When Li3Al2GaO6 in C2/m is calculated with r²SCAN+D3(BJ)-ATM, the cell volume per atom is 8.2 Å3/atom.
When wurtzite germanium carbide in P63mc, no. 186 is calculated with AM05, the cell volume per atom is 12.1 Å3/atom.